Simulation summary

Task: estimate the LDA result for a neutral In vacancy (site 2 of 8) in In8As3Sb5 (space group R3m) (48-atom cell) (remark: doubtful: the moment doesn't fit the electron count, so bands are partly filled on this k-mesh).
Answer: total magnetization of the cell 0.611 Bohr magnetons and highest spin moment of any atom 0.099 Bohr magnetons

Task: estimate the HSE06 result for Si on the O site (Si(O)) (4-fold site) in fergusonite YNbO4 (substitution level 1/16).
Answer: lattice constant a 7.153 Å, unit-cell parameter b 11.30 Å, lattice constant c 5.025 Å, mean nearest-neighbor distance dNN of the dopant site 1.774 Å and ΔV_atom/V_atom 6.053 %

Q: What does PBEsol give for Mo3PbO8 (space group Immm) (remark: doubtful)?
A: The enthalpy of formation is -1.72 eV per atom.

Task: estimate the PBEsol+D3(BJ) result for Pb on the Al site (Pb(Al)) (site 1 of 2) in Ga3Al2BAs6 (space group P1) (substitution level 1/4) (remark: doubtful: it includes the strain energy of another functional's geometry).
Answer: substitution energy 1.97 eV

Q: What does PBEsol give for the (001) facet of HfTiN (space group C2/m) (9.7 Å thick)?
A: The DOS within ~0.2 eV of EF is 0.881 states/eV per atom.

Task: estimate the r2SCAN result for the (0001) facet of AmCl3 (space group P63/m) (4.1 Å thick).
Answer: net spin moment 1.50 Bohr magnetons per atom

Task: estimate the r2SCAN result for a neutral vacancy on the Sc sublattice (V(Sc)) (next to 3 Rh, 1 Sc and 12 Zn) in Sc3RhZn8 (space group Cm) (36-atom supercell).
Answer: DOS within ~0.4 eV of EF 0.492 states/eV per atom

Q: What does LDA give for a neutral Zn vacancy in TiNbZn4 (space group F-43m) (24-atom cell)?
A: The DOS within ~0.4 eV of EF is 1.033 states/eV per atom.

Q: What does HSE06 give for CoGaGe (space group P4/nmm) (remark: doubtful: it includes the strain energy of another functional's geometry)?
A: The enthalpy of formation is -0.14 eV per atom.

Task: estimate the CHGNet 0.3.0+D3(BJ) (machine-learned potential) result for fergusonite LuNbO4.
Answer: atomic volume 11.9 Å3/atom

Q: What does HSE06 give for a neutral Ga interstitial in In5GaS8 (space group I-4) (28-atom cell)?
A: The DOS within ~0.4 eV of EF is 0.133 states/eV per atom.

Task: estimate the r²SCAN+D3(BJ)-ATM result for the (001) facet of Nb4InTe4Se4 (space group F-43m) (11.0 Å thick).
Answer: work function Φ 5.01 eV